4H-SiC(0001) with single-bilayer steps and hydrogen passivation everywhere but the reaction site, reaction SiH2(g) → SiH2* (addition to dangling bonds; the Si atom bridges the two sites) at an atom of a step's edge and a top atom bonded to it (bare C and bare Si), 2.62 nm² surface cell; r2SCAN+rVV10; r(Si-C), bond formed, in the product geometry 1.91 Å; new Si-Si bond length in the product 2.26 Å